Computed values

Al5Ni4Rh (P4/mmm) by vdW-DF3-opt2 -> N(E) within ~0.2 eV of E_F 0.379 states/eV per atom
ZrLaGe (P4/nmm), neutral vacancy on the Ge sublattice, 24-atom supercell by HSE06 -> N(E) within ~0.4 eV of E_F 0.908 states/eV per atom
TiS (P-6m2) by HSE12s -> N(E) within ~0.4 eV of E_F 0.134 states/eV per atom
NaO2Cl (100) (C2/c), 14.5 Å thin film by HSE12 -> valence band maximum below the vacuum level 6.5 eV
CaYPd6 (P-6m2), neutral Ca-on-Y antisite, 48-atom cell, from the pure elements by PET-OMAD-S (machine-learned potential) -> energy of formation 1.6 eV
Ta2FeO6 (C2/m) by MACE-MPA-0 (machine-learned potential) -> wavenumber of the lowest-lying optical phonon at the Brillouin zone centre (negative if imaginary) 86.97 cm⁻¹
InSc8S4 (101) (I4/m), 6.9 Å thin film by BLYP (remark: doubtful: it includes the strain energy of another functional's geometry) -> surface energy per unit area 1.0 J/m2
Si4C (C2/m), neutral vacancy on the Si sublattice (site 3 of 4), 30-atom supercell by GFN1-xTB (tight binding) -> N(E) within ~0.4 eV of E_F 0.221 states/eV per atom
Nb2YGdO8 (I-4m2) by N12-SX -> calculated energy band gap 5.7 eV
Pt3Se4Te2, neutral vacancy on the Se sublattice (site 1 of 4) in a sheet, 27-atom supercell by r2SCAN (remark: doubtful) -> vacuum work function 4.8 eV
Ti6Ni7Al16 (Fm-3m), Sn substituting for Al (12-fold site), 1 in 16 by MACE-MPA-0 (machine-learned potential) -> ΔE_sub 1.3 eV
Lu4Ca3O9 (R3), neutral vacancy on the Lu sublattice (site 4 of 4), 32-atom supercell by r2SCAN -> total magnetization of the cell 3 Bohr magnetons, maximum local spin moment 0.435 Bohr magnetons